Calculations on ZnSr₄O₅ (space group I4/m) with PBEsol yield a volume per atom of 15.5 A^3/atom. Calculations on C7H8O2Te (space group P-1) (-0.75% uniaxial strain along [010]) with HSE06+D3 yield a volume per atom of 11.0 A^3/atom.